Calculated properties

## aluminum nitride (AlN), Ag on the Al site (AgAl), charge 0, spin 1, about C1 symmetry, nucleus: Al with 4 N at 1.87 to 1.89 Å, 1.87 Å from the atom with the most spin, the higher in axial coupling's size of 2 such
HSE06 results
remark: the isotropic part lacks core polarization
²⁷Al Fermi contact coupling A$_{iso}$: -10.4 MHz
b(²⁷Al) = (A$_∥$ − A$_{iso}$)/2: 0.50 MHz

## alpha-aluminum oxide, Y-La pair (YAl–LaAl), charge -1, spin 1/2, about C1 symmetry, nucleus: Al with 6 O at 1.83 to 2.01 Å, 2.98 Å from the atom with the most spin
HSE06 results
remark: the isotropic part lacks core polarization
²⁷Al Fermi contact coupling A$_{iso}$: 18.2 MHz
b(²⁷Al) = (A$_∥$ − A$_{iso}$)/2: 0.40 MHz